gaseous BMe2(OiPr), name: isopropoxydimethylborane; binary-encounter-Bethe (BEB) theory on Hartree-Fock orbitals with an ωB97M-V threshold (remark: not checked against measurements); electron-impact ionization rate coefficient (Maxwellian electrons, kT = 2 eV): 1.9e-16 m³/s; electron-impact ionization rate coefficient (Maxwellian electrons, kT = 3 eV): 2e-15 m³/s; electron-impact ionization rate coefficient (Maxwellian electrons, kT = 5 eV): 1.6e-14 m³/s; electron-impact ionization rate coefficient (Maxwellian electrons, kT = 10 eV): 1e-13 m³/s
gaseous GeMe(CF3), name: methyl(trifluoromethyl)germanium; binary-encounter-Bethe (BEB) theory on Hartree-Fock orbitals with an ωB97M-V threshold (remark: not checked against measurements); electron-impact ionization rate coefficient (Maxwellian electrons, kT = 2 eV): 2.5e-16 m³/s; electron-impact ionization rate coefficient (Maxwellian electrons, kT = 3 eV): 1.8e-15 m³/s; electron-impact ionization rate coefficient (Maxwellian electrons, kT = 5 eV): 1.1e-14 m³/s; electron-impact ionization rate coefficient (Maxwellian electrons, kT = 10 eV): 6e-14 m³/s
gaseous MoO(acac)2, name: bis(acetylacetonato)oxomolybdenum; binary-encounter-Bethe (BEB) theory on Hartree-Fock orbitals with an ωB97M-V threshold (remark: not checked against measurements; its ionization threshold is unsure; Hartree-Fock's electronic state may differ from DFT's); electron-impact ionization rate coefficient (Maxwellian electrons, kT = 2 eV): 1.5e-15 m³/s; electron-impact ionization rate coefficient (Maxwellian electrons, kT = 3 eV): 8e-15 m³/s; electron-impact ionization rate coefficient (Maxwellian electrons, kT = 5 eV): 4.2e-14 m³/s; electron-impact ionization rate coefficient (Maxwellian electrons, kT = 10 eV): 2.1e-13 m³/s
gaseous Ta(NMe2)4, name: tetrakis(dimethylamido)tantalum; binary-encounter-Bethe (BEB) theory on Hartree-Fock orbitals with an ωB97M-V threshold (remark: not checked against measurements; Hartree-Fock's electronic state may differ from DFT's); electron-impact ionization rate coefficient (Maxwellian electrons, kT = 2 eV): 2.3e-15 m³/s; electron-impact ionization rate coefficient (Maxwellian electrons, kT = 3 eV): 1.1e-14 m³/s; electron-impact ionization rate coefficient (Maxwellian electrons, kT = 5 eV): 5.4e-14 m³/s; electron-impact ionization rate coefficient (Maxwellian electrons, kT = 10 eV): 2.6e-13 m³/s
gaseous RhCp(CO)(PF3), name: carbonyl(cyclopentadienyl)(trifluorophosphine)rhodium; binary-encounter-Bethe (BEB) theory on Hartree-Fock orbitals with an ωB97M-V threshold (remark: not checked against measurements; Hartree-Fock's electronic state may differ from DFT's); electron-impact ionization rate coefficient (Maxwellian electrons, kT = 2 eV): 7.1e-16 m³/s; electron-impact ionization rate coefficient (Maxwellian electrons, kT = 3 eV): 4.5e-15 m³/s; electron-impact ionization rate coefficient (Maxwellian electrons, kT = 5 eV): 2.6e-14 m³/s; electron-impact ionization rate coefficient (Maxwellian electrons, kT = 10 eV): 1.4e-13 m³/s
gaseous Zr(NEtMe), name: (ethylmethylamido)zirconium; binary-encounter-Bethe (BEB) theory on Hartree-Fock orbitals with an ωB97M-V threshold (remark: not checked against measurements; Hartree-Fock's electronic state may differ from DFT's; a ground state's spin is unsure); electron-impact ionization rate coefficient (Maxwellian electrons, kT = 2 eV): 3.3e-15 m³/s; electron-impact ionization rate coefficient (Maxwellian electrons, kT = 3 eV): 1.3e-14 m³/s; electron-impact ionization rate coefficient (Maxwellian electrons, kT = 5 eV): 4.6e-14 m³/s; electron-impact ionization rate coefficient (Maxwellian electrons, kT = 10 eV): 1.6e-13 m³/s
gaseous WOF, name: fluorooxotungsten; binary-encounter-Bethe (BEB) theory on Hartree-Fock orbitals with an ωB97M-V threshold (remark: not checked against measurements; Hartree-Fock's electronic state may differ from DFT's); electron-impact ionization rate coefficient (Maxwellian electrons, kT = 2 eV): 1.5e-16 m³/s; electron-impact ionization rate coefficient (Maxwellian electrons, kT = 3 eV): 1.2e-15 m³/s; electron-impact ionization rate coefficient (Maxwellian electrons, kT = 5 eV): 7.8e-15 m³/s; electron-impact ionization rate coefficient (Maxwellian electrons, kT = 10 eV): 4.2e-14 m³/s
gaseous TaF2Cl3, name: trichlorodifluorotantalum; binary-encounter-Bethe (BEB) theory on Hartree-Fock orbitals with an ωB97M-V threshold (remark: not checked against measurements; Hartree-Fock's electronic state may differ from DFT's); electron-impact ionization rate coefficient (Maxwellian electrons, kT = 2 eV): 9e-17 m³/s; electron-impact ionization rate coefficient (Maxwellian electrons, kT = 3 eV): 1.2e-15 m³/s; electron-impact ionization rate coefficient (Maxwellian electrons, kT = 5 eV): 1.1e-14 m³/s; electron-impact ionization rate coefficient (Maxwellian electrons, kT = 10 eV): 7.4e-14 m³/s
gaseous Hf(NCO)4, name: tetrakis(isocyanato)hafnium; binary-encounter-Bethe (BEB) theory on Hartree-Fock orbitals with an ωB97M-V threshold (remark: not checked against measurements; Hartree-Fock's electronic state may differ from DFT's); electron-impact ionization rate coefficient (Maxwellian electrons, kT = 2 eV): 1.9e-16 m³/s; electron-impact ionization rate coefficient (Maxwellian electrons, kT = 3 eV): 1.9e-15 m³/s; electron-impact ionization rate coefficient (Maxwellian electrons, kT = 5 eV): 1.6e-14 m³/s; electron-impact ionization rate coefficient (Maxwellian electrons, kT = 10 eV): 9.8e-14 m³/s
gaseous GaBr, name: gallium monobromide; binary-encounter-Bethe (BEB) theory on Hartree-Fock orbitals with an ωB97M-V threshold (remark: not checked against measurements); electron-impact ionization rate coefficient (Maxwellian electrons, kT = 2 eV): 3.6e-16 m³/s; electron-impact ionization rate coefficient (Maxwellian electrons, kT = 3 eV): 2.6e-15 m³/s; electron-impact ionization rate coefficient (Maxwellian electrons, kT = 5 eV): 1.5e-14 m³/s; electron-impact ionization rate coefficient (Maxwellian electrons, kT = 10 eV): 6.6e-14 m³/s
gaseous WF5(NCO), name: pentafluoro(isocyanato)tungsten; binary-encounter-Bethe (BEB) theory on Hartree-Fock orbitals with an ωB97M-V threshold (remark: not checked against measurements; Hartree-Fock's electronic state may differ from DFT's); electron-impact ionization rate coefficient (Maxwellian electrons, kT = 2 eV): 4.2e-17 m³/s; electron-impact ionization rate coefficient (Maxwellian electrons, kT = 3 eV): 5.2e-16 m³/s; electron-impact ionization rate coefficient (Maxwellian electrons, kT = 5 eV): 5.3e-15 m³/s; electron-impact ionization rate coefficient (Maxwellian electrons, kT = 10 eV): 4.3e-14 m³/s
gaseous RuCpH(CO)2, name: dicarbonyl(cyclopentadienyl)hydridoruthenium; binary-encounter-Bethe (BEB) theory on Hartree-Fock orbitals with an ωB97M-V threshold (remark: not checked against measurements; Hartree-Fock's electronic state may differ from DFT's); electron-impact ionization rate coefficient (Maxwellian electrons, kT = 2 eV): 5.9e-16 m³/s; electron-impact ionization rate coefficient (Maxwellian electrons, kT = 3 eV): 4.2e-15 m³/s; electron-impact ionization rate coefficient (Maxwellian electrons, kT = 5 eV): 2.5e-14 m³/s; electron-impact ionization rate coefficient (Maxwellian electrons, kT = 10 eV): 1.3e-13 m³/s
gaseous Mo(CO)4(PMe3), name: tetracarbonyl(trimethylphosphine)molybdenum; binary-encounter-Bethe (BEB) theory on Hartree-Fock orbitals with an ωB97M-V threshold (remark: not checked against measurements; Hartree-Fock's electronic state may differ from DFT's); electron-impact ionization rate coefficient (Maxwellian electrons, kT = 2 eV): 1.6e-15 m³/s; electron-impact ionization rate coefficient (Maxwellian electrons, kT = 3 eV): 8.4e-15 m³/s; electron-impact ionization rate coefficient (Maxwellian electrons, kT = 5 eV): 4.1e-14 m³/s; electron-impact ionization rate coefficient (Maxwellian electrons, kT = 10 eV): 1.9e-13 m³/s
gaseous ZrH2, name: zirconium dihydride; binary-encounter-Bethe (BEB) theory on Hartree-Fock orbitals with an ωB97M-V threshold (remark: not checked against measurements; Hartree-Fock's electronic state may differ from DFT's); electron-impact ionization rate coefficient (Maxwellian electrons, kT = 2 eV): 9.4e-16 m³/s; electron-impact ionization rate coefficient (Maxwellian electrons, kT = 3 eV): 4.8e-15 m³/s; electron-impact ionization rate coefficient (Maxwellian electrons, kT = 5 eV): 2.1e-14 m³/s; electron-impact ionization rate coefficient (Maxwellian electrons, kT = 10 eV): 7.4e-14 m³/s
gaseous CHFBr2, name: dibromofluoromethane; binary-encounter-Bethe (BEB) theory on Hartree-Fock orbitals with an ωB97M-V threshold (remark: not checked against measurements); electron-impact ionization rate coefficient (Maxwellian electrons, kT = 2 eV): 2.2e-16 m³/s; electron-impact ionization rate coefficient (Maxwellian electrons, kT = 3 eV): 2e-15 m³/s; electron-impact ionization rate coefficient (Maxwellian electrons, kT = 5 eV): 1.4e-14 m³/s; electron-impact ionization rate coefficient (Maxwellian electrons, kT = 10 eV): 7.2e-14 m³/s
gaseous ScCl3(CO), name: carbonyltrichloroscandium; binary-encounter-Bethe (BEB) theory on Hartree-Fock orbitals with an ωB97M-V threshold (remark: not checked against measurements; Hartree-Fock's electronic state may differ from DFT's); electron-impact ionization rate coefficient (Maxwellian electrons, kT = 2 eV): 2e-16 m³/s; electron-impact ionization rate coefficient (Maxwellian electrons, kT = 3 eV): 2.1e-15 m³/s; electron-impact ionization rate coefficient (Maxwellian electrons, kT = 5 eV): 1.7e-14 m³/s; electron-impact ionization rate coefficient (Maxwellian electrons, kT = 10 eV): 9.5e-14 m³/s